Q: What does r2SCAN give for the (001) surface of ScIrAl in Pnma?
A: The surface formation energy is 1.8 J/m^2.

Q: What does r2SCAN+rVV10 give for Sc6Sb5Te (131) in C2/m?
A: The surface formation energy is 0.7 J/m^2.

Q: What does r2SCAN give for ZnTi3N2 (20-21) in P6_3/mmc?
A: The surface formation energy is 1.9 J/m^2.

Task: estimate the r2SCAN+rVV10 result for La2MoO6 (116) in I4_1/acd.
Answer: surface formation energy 0.8 J/m^2

Task: estimate the r2SCAN result for Pd3InGa2 (20-21) in P6/mmm.
Answer: surface formation energy 1.2 J/m^2

Q: What does RPBE give for CeCo3Cu2 (11-21) in P6/mmm?
A: The surface formation energy is 1.3 J/m^2.

Q: What does r2SCAN give for Co16GeSi15 (110) in Fm-3m?
A: The surface formation energy is 1.0 J/m^2.

Task: estimate the r2SCAN result for CaMgS2 (11-20) in P3m1.
Answer: surface formation energy 0.6 J/m^2